DFT results

Task: estimate the r2SCAN result for BiAlF₆ in No. 148 (in the BiGaF₆ lattice).
Answer: mean nearest-neighbor separation 1.873 Å and mean bond length between the Al site and its 6 nearest neighbours 1.814 Å